DFT results

| Compound | Space group | Case | Functional | Remark | Resistivity of a 5 nm wide square wire at 295 K [micro-ohm cm] | Resistivity of a 10 nm wide square wire at 295 K [micro-ohm cm] | Resistivity of a 20 nm wide square wire at 295 K [micro-ohm cm] |
|---|---|---|---|---|---|---|---|
| Ni3Sn4 | C2/m | (100) top surface, current along [010], single crystal with fully diffuse surfaces | r2SCAN + a Boltzmann size-effect model | not checked against measurements; its bulk resistivity comes from a calculation that missed its lab check | 27.7 | 18.4 | 13.6 |
| Ir1 Ta1 | Pmma | (001) top surface, current along [010], single crystal with fully diffuse surfaces | PBEsol + a Boltzmann size-effect model | not checked against measurements; its bulk resistivity comes from a calculation that missed its lab check; the lattice has imaginary phonons at 295 K in one or more functionals | 32.9 | 29.1 | 27.1 |
| P1 Ru1 Ti1 | P6̄2m | (10-11) top surface, current along [-12-10], single crystal with fully diffuse surfaces | RPBE + a Boltzmann size-effect model | not checked against measurements; its bulk resistivity comes from a calculation that missed its lab check; the phonons aren't converged; the lattice has imaginary phonons at 295 K in one or more functionals; the mean free path is too short for Boltzmann transport to be reliable | 864 | 831 | 815 |
| Al1 Lu1 Si1 | Cmcm | (010) top surface, current along [100], single crystal with fully diffuse surfaces | r2SCAN + a Boltzmann size-effect model | not checked against measurements; its bulk resistivity comes from a calculation that missed its lab check | 30.3 | 20.5 | 15.4 |